{"compound": "Ti5Te", "space_group": "Cmmm", "system": "16 GPa", "method": "PBEsol", "calculated band gap [eV]": 0.00}
{"compound": "MgZr2Au3", "space_group": "P4/mmm", "method": "r2SCAN", "average volume per atom [Å^3/atom]": 18.8}
{"compound": "Mg4ZnO5", "space_group": "I4/mmm", "system": "at 6 GPa", "method": "PET-OMat-S (machine-learned potential)", "average volume per atom [Å^3/atom]": 9.4}
{"compound": "In2CS", "space_group": "I-42d", "method": "PBEsol", "bulk elastic modulus [GPa]": 86}
{"compound": "FeS (ferrous sulfide)", "space_group": "P4/nmm", "system": "[100] axis strained uniaxially by -2%", "method": "r2SCAN+D3(BJ)", "density of states within about 0.2 eV of the Fermi energy [states/eV per atom]": 0.455, "mean carrier speed at the Fermi energy [10⁵ m/s]": 3.560, "strain energy per atom [meV/atom]": 1.502, "σ_uniaxial (tensile > 0) [GPa]": -1.678}
{"compound": "MgCd2Se2Te", "space_group": "Cmc21", "system": "on the lattice of MgZn2Se2Te", "method": "HSE06", "calculated minimum direct energy gap [eV]": 1.818}
{"compound": "Zn2Hf2S5O", "space_group": "P1", "method": "r2SCAN", "ε(0)": 25.4}
{"compound": "MnCuGa", "space_group": "P63/mmc", "system": "+2.4% biaxial strain parallel to (11-20), zero out-of-plane strain", "method": "SevenNet-l3i5 (machine-learned potential)", "lowest zone-centre optic mode frequency (negative when imaginary) [cm-1]": 48.95}